DFT (r2SCAN) gives interstitial He at the 30° Shockley partial in C (carbon) in Fd-3m, #227 (Burgers vector 1/6⟨112⟩, line along ⟨110⟩, glide plane (111), core structure: glide set, with its core atoms paired along the line, one defect per 10.1 Å of line) a distance from He to its nearest atom (at the core, charge 0) of 1.75 Å, a Löwdin charge of He (at the core, charge 0) of 0.08 e, a distance of its best site from the core's centre (charge 0) of 0.1 Å and an excess Voronoi volume of its best site in the clean core (charge 0) of 7.0 %.